When monoclinic RbTbP4O12 (space group P2_1/c, monoclinic) is calculated with r2SCAN, the electron density-of-states effective mass is 0.54 mₑ, the effective density of states for electrons at T = 300 K is 9.8e+18 cm⁻³, the energy distance from the lowest conduction band to the next is 0.68 eV, the hole effective mass mh* is 35 mₑ, the valence-band density-of-states effective mass is 18 mₑ and the effective valence band density of states (300 K) is 2e+21 cm⁻³.
When monoclinic Mo(PO4)F (space group C2/m, monoclinic) is calculated with r²SCAN+U, the electron density-of-states effective mass is 9.4 mₑ, the effective density of states for electrons at T = 300 K is 7.3e+20 cm⁻³, the energy offset of the next same-spin conduction band is 1.09 eV, the hole effective mass mh* is 3.5 mₑ, the valence-band density-of-states effective mass is 7.4 mₑ and the effective valence band density of states (300 K) is 5e+20 cm⁻³.
We ran r2SCAN on Cs2K3TlF6 (space group C2/m) and found that its electron density-of-states effective mass is 5.4 mₑ, its effective density of states for electrons at T = 300 K is 3.2e+20 cm⁻³, its energy distance from the lowest conduction band to the next is 0.76 eV, its hole effective mass mh* is 7.5 mₑ, its valence-band density-of-states effective mass is 8.3 mₑ and its effective valence band density of states (300 K) is 6e+20 cm⁻³.
When monoclinic KSrCoBr5 (potassium strontium cobalt bromide) (space group C2/c, monoclinic) is calculated with r²SCAN+U+rVV10, the electron density-of-states effective mass is 19 mₑ, the effective density of states for electrons at T = 300 K is 2e+21 cm⁻³, the energy offset of the next same-spin conduction band is 0.00 eV, the hole effective mass mh* is 5.2 mₑ, the valence-band density-of-states effective mass is 5.0 mₑ and the effective valence band density of states (300 K) is 2.8e+20 cm⁻³.
When SrAl2SiO6 (space group C2/c) is calculated with r2SCAN, the electron density-of-states effective mass is 0.46 mₑ, the effective density of states for electrons at T = 300 K is 7.8e+18 cm⁻³, the energy distance from the lowest conduction band to the next is 2.21 eV, the hole effective mass mh* is 2.9 mₑ, the valence-band density-of-states effective mass is 3.0 mₑ and the effective valence band density of states (300 K) is 1.3e+20 cm⁻³.
We ran r2SCAN on orthorhombic TlHgZrF7 (thallium mercury zirconium fluoride) (space group Cmcm, orthorhombic) and found that its electron density-of-states effective mass is 0.82 mₑ, its effective density of states for electrons at T = 300 K is 1.8e+19 cm⁻³, its energy distance from the lowest conduction band to the next is 0.11 eV, its hole effective mass mh* is 5.6 mₑ, its valence-band density-of-states effective mass is 8.2 mₑ and its effective valence band density of states (300 K) is 5.9e+20 cm⁻³.
We ran r²SCAN+rVV10 on orthorhombic BaCaMgAsP (space group Cmc2_1, orthorhombic) and found that its electron density-of-states effective mass is 0.49 mₑ, its effective density of states for electrons at T = 300 K is 8.5e+18 cm⁻³, its energy distance from the lowest conduction band to the next is 1.26 eV, its hole effective mass mh* is 0.51 mₑ, its valence-band density-of-states effective mass is 0.65 mₑ and its effective valence band density of states (300 K) is 1.3e+19 cm⁻³.
We ran r2SCAN on monoclinic SnB12H12 (space group C2/c, monoclinic) and found that its electron density-of-states effective mass is 2.7 mₑ, its effective density of states for electrons at T = 300 K is 1.1e+20 cm⁻³, its energy distance from the lowest conduction band to the next is 0.11 eV, its hole effective mass mh* is 2.2 mₑ, its valence-band density-of-states effective mass is 3.5 mₑ and its effective valence band density of states (300 K) is 1.7e+20 cm⁻³.
When orthorhombic MgFeScO4 (magnesium iron scandium oxide) (space group Imma, orthorhombic) is calculated with r²SCAN+U, the electron density-of-states effective mass is 6.4 mₑ, the effective density of states for electrons at T = 300 K is 4.1e+20 cm⁻³, the energy offset of the next same-spin conduction band is 0.05 eV, the hole effective mass mh* is 2.8 mₑ, the valence-band density-of-states effective mass is 4.9 mₑ and the effective valence band density of states (300 K) is 2.7e+20 cm⁻³.
We ran r2SCAN on tetragonal KNaGdNbO5 (space group P4/nmm, tetragonal) and found that its electron density-of-states effective mass is 0.55 mₑ, its effective density of states for electrons at T = 300 K is 1e+19 cm⁻³, its energy offset of the next same-spin conduction band is 0.17 eV, its exchange splitting between the conduction band minima of the two spin channels is 0.16 eV, its hole effective mass mh* is 1.4 mₑ and its valence-band density-of-states effective mass is 1.8 mₑ.
We ran r2SCAN on orthorhombic LiSiON (space group Pca2_1, orthorhombic) and found that its electron density-of-states effective mass is 0.51 mₑ, its effective density of states for electrons at T = 300 K is 9.1e+18 cm⁻³, its energy distance from the lowest conduction band to the next is 1.03 eV, its hole effective mass mh* is 2.8 mₑ, its valence-band density-of-states effective mass is 4.6 mₑ and its effective valence band density of states (300 K) is 2.5e+20 cm⁻³.
When orthorhombic Cs2HgBr4 (cesium mercury bromide) (space group Pnma, orthorhombic) is calculated with r²SCAN+rVV10, the electron density-of-states effective mass is 0.56 mₑ, the effective density of states for electrons at T = 300 K is 1e+19 cm⁻³, the energy distance from the lowest conduction band to the next is 0.21 eV, the hole effective mass mh* is 1.3 mₑ, the valence-band density-of-states effective mass is 3.0 mₑ and the effective valence band density of states (300 K) is 1.3e+20 cm⁻³.
When monoclinic K2Se2O7 (space group C2/c, monoclinic) is calculated with r2SCAN, the electron density-of-states effective mass is 0.76 mₑ, the effective density of states for electrons at T = 300 K is 1.7e+19 cm⁻³, the energy distance from the lowest conduction band to the next is 0.67 eV, the hole effective mass mh* is 22 mₑ, the valence-band density-of-states effective mass is 19 mₑ and the effective valence band density of states (300 K) is 2e+21 cm⁻³.
When monoclinic C14H9BrN2 (space group P2_1, monoclinic) is calculated with r²SCAN+rVV10, the electron density-of-states effective mass is 16 mₑ, the effective density of states for electrons at T = 300 K is 1.5e+21 cm⁻³, the energy distance from the lowest conduction band to the next is 0.00 eV, the hole effective mass mh* is 3.1 mₑ, the valence-band density-of-states effective mass is 6.2 mₑ and the effective valence band density of states (300 K) is 3.9e+20 cm⁻³.
When rhombohedral SrNi(SeO4)2 (space group R-3, rhombohedral) is calculated with r²SCAN+U, the electron density-of-states effective mass is 0.33 mₑ, the effective density of states for electrons at T = 300 K is 4.8e+18 cm⁻³, the energy offset of the next same-spin conduction band is 0.71 eV, the exchange splitting between the conduction band minima of the two spin channels is 0.07 eV, the hole effective mass mh* is 4.3 mₑ and the valence-band density-of-states effective mass is 6.4 mₑ.
When monoclinic C6H6N2O2S (space group P2_1/c, monoclinic) is calculated with r²SCAN+rVV10, the electron density-of-states effective mass is 14 mₑ, the effective density of states for electrons at T = 300 K is 1.4e+21 cm⁻³, the energy distance from the lowest conduction band to the next is 0.00 eV, the hole effective mass mh* is 3.6 mₑ, the valence-band density-of-states effective mass is 6.4 mₑ and the effective valence band density of states (300 K) is 4e+20 cm⁻³.